First-principles data

H6Na4Ru [R-3c] by DFT (r2SCAN) -> electron effective mass in the ab plane 0.75 mₑ, effective electron mass in the c direction 0.70 mₑ
C14H12BrClN2O4 [P21] by r2SCAN+rVV10 -> electron mass parallel to the b-axis 4.5 mₑ